DFT results

When Mg3AuIn (#221) is calculated with r2SCAN, the G is 22.4 GPa, the Young modulus is 59.9 GPa, the Poisson's coefficient ν is 0.34, the theoretical density is 6.23 g/cm3, the bulk modulus B is 61.3 GPa and the universal anisotropy factor A_U is 2.6.
We ran r2SCAN on SrTi(PO4)2 (#15) and found that its G is 49.7 GPa, its Young modulus is 122 GPa, its Poisson's coefficient ν is 0.23, its theoretical density is 3.47 g/cm3, its bulk modulus B is 67.3 GPa and its universal anisotropy factor A_U is 0.73. Experimentally, SrTi(PO4)2 (C2/c) has a density of 3.492 g/cm³ (single crystal, 298 K, X-ray density, single-crystal X-ray diffraction).
We ran r2SCAN on Ca10(AsO4)6S (#147) and found that its G is 39.5 GPa, its Young modulus is 102 GPa, its Poisson's coefficient ν is 0.30, its theoretical density is 3.69 g/cm3, its bulk modulus B is 82.9 GPa and its universal anisotropy factor A_U is 0.04.
When Ti2Nb3Zn2 (C2/m) is calculated with r2SCAN, the G is 44.0 GPa, the Young modulus is 119 GPa, the Poisson's coefficient ν is 0.35, the theoretical density is 7.19 g/cm3, the bulk modulus B is 132 GPa and the universal anisotropy factor A_U is 0.11.